ScInZnSe₃(010) surface (P2₁/m), 5.8 Å thick by r²SCAN => ionization potential (IP) 4.86 eV